{"formula": "one Ni adatom at the triangular-microfaceted B step of the Au(111) surface", "xc": "transition-state theory on r²SCAN+rVV10", "remark": "this method missed its lab check on barriers; the adatom is metastable, as it's lower once it enters or rearranges the surface; the prefactor is assumed, and may be tenfold off", "rate per path of descending the step by exchange (25 °C) [s⁻¹]": 2.5e+10, "rate per path of descending the step by exchange (100 °C) [s⁻¹]": 5.8e+10}
{"formula": "one Mo adatom at the triangular-microfaceted B step of the Ag(111) surface", "xc": "transition-state theory on PBEsol with r²SCAN+rVV10's prefactor", "remark": "the same calculation in r2SCAN+rVV10 missed its lab check on barriers; the adatom is metastable, as it's lower once it enters or rearranges the surface; the prefactor is assumed, and may be tenfold off", "rate per path of descending the step by exchange (25 °C) [s⁻¹]": 5.4e+10}
{"formula": "single Pt adatom at an A step (with a square microfacet) of Rh(111)", "xc": "transition-state theory on r²SCAN+rVV10 with PBEsol's prefactor", "remark": "this method missed its lab check on barriers; the slab's magnetism may be an artefact; the prefactor is assumed, and may be tenfold off", "rate per path of descending the step by exchange (25 °C) [s⁻¹]": 290000, "rate per path of descending the step by exchange (100 °C) [s⁻¹]": 6.4e+06, "rate per path of descending the step by exchange (250 °C) [s⁻¹]": 2.2e+08, "rate per path of descending the step by exchange (400 °C) [s⁻¹]": 1.6e+09}
{"formula": "single Pt adatom at an A step (with a square microfacet) of Zr(0001)", "xc": "transition-state theory on PBEsol", "remark": "the same calculation in r2SCAN+rVV10 missed its lab check on barriers; the prefactor is assumed, and may be tenfold off", "rate per path of descending the step by exchange (25 °C) [s⁻¹]": 3.9e+08, "rate per path of descending the step by exchange (100 °C) [s⁻¹]": 2.2e+09, "rate per path of descending the step by exchange (250 °C) [s⁻¹]": 1.6e+10, "rate per path of descending the step by exchange (400 °C) [s⁻¹]": 4.8e+10}
{"formula": "one Ni adatom at the triangular-microfaceted B step of the Pd(111) surface", "xc": "transition-state theory on r²SCAN+rVV10 with PBEsol's prefactor", "remark": "this method missed its lab check on barriers; the slab's magnetism may be an artefact; the prefactor is assumed, and may be tenfold off", "rate per path of descending the step by exchange (25 °C) [s⁻¹]": 8.6e+08, "rate per path of descending the step by exchange (100 °C) [s⁻¹]": 4.3e+09, "rate per path of descending the step by exchange (250 °C) [s⁻¹]": 2.7e+10, "rate per path of descending the step by exchange (400 °C) [s⁻¹]": 7.6e+10}
{"formula": "single Co adatom at an A step (with a square microfacet) of Mg(0001)", "xc": "transition-state theory on PBEsol with r²SCAN+rVV10's prefactor", "remark": "the same calculation in r2SCAN+rVV10 missed its lab check on barriers; the adatom is metastable, as it's lower once it enters or rearranges the surface; the prefactor is assumed, and may be tenfold off; only a scale, as the barrier is under 3 kT", "rate per path of descending the step by exchange (25 °C) [s⁻¹]": 1.2e+11, "rate per path of descending the step by exchange (100 °C) [s⁻¹]": 2e+11, "rate per path of descending the step by exchange (250 °C) [s⁻¹]": 3.7e+11, "rate per path of descending the step by exchange (400 °C) [s⁻¹]": 5.2e+11}